Ca2MnTe3 (P-3m1) / r²SCAN / E_form -1.4 eV per atom
α-gadolinium(III) sulfide / PBE / E_form -2.1 eV per atom
NaPdPS4 (I4/mcm) / PBE / E_form -0.6 eV per atom
Cr3V16O18F2 (P-1) / r2SCAN+U / E_form -2.1 eV per atom
RbCu3O4 (P4/mmm) / r²SCAN / E_form -0.9 eV per atom
Sr3CaTa2O9 (P-3m1) / r2SCANh / E_form -3.3 eV per atom
NaTlTe2 (I-42d) / r2SCAN+rVV10 / E_form -0.5 eV per atom
Li3U4O12 (P312) / r²SCAN / E_form -3.2 eV per atom
CsCuZrTeSe2 (Cmcm) / r2SCAN+rVV10 / E_form -1.2 eV per atom
Lu2CI2 (P-4m2) / r2SCAN+rVV10 / E_form -0.8 eV per atom
MgGa2Se4 (I-4) / rev-vdW-DF2 / E_form -0.8 eV per atom
IrPt8 (R-3), no spin / r²SCAN / E_form 0.0 eV per atom
SrMg2Ge2 (I4/mmm) / r²SCAN / E_form -0.5 eV per atom
Fe3Sb4O6F6 (R3m) / r2SCAN+U / E_form -2.0 eV per atom
Ti2Cd7B2 (P-6m2) / r²SCAN / E_form -0.3 eV per atom
CsLuF4 (P-3m1) / HSE06 / E_form -3.7 eV per atom